Computed values

Formula & Symmetry & Functional & Lightness (L*) & Redness (a*) & b* (CIELAB color) & C*$_{ab}$ \\
\hline
TaMo$_6$ & No. 148 & DFT-r2SCAN & 81 & 1 & -1 & 2 \\
Zr3Zn4Sn2 & C2/m & DFT-r2SCAN & 75 & 1 & 2 & 2 \\
Sr$_2$SnSb$_4$ & No. 115 & r2SCAN+rVV10 & 64 & 8 & -13 & 15 \\
Ho$_4$FeGa$_{12}$ & No. 229 & DFT-r2SCAN & 83 & 0.00 & -1 & 1 \\
CaSc$_2$Zn$_3$ & No. 123 & DFT-r2SCAN & 74 & -1 & -1 & 1 \\
Nb4CoP & P4/mcc & DFT-r2SCAN & 82 & -2 & 3 & 4 \\
Y$_2$NS & No. 166 & DFT-r2SCAN & 59 & 22 & 41 & 46 \\
CoMnN2 & I-42d & DFT-r2SCAN & 77 & 2 & 1 & 2 \\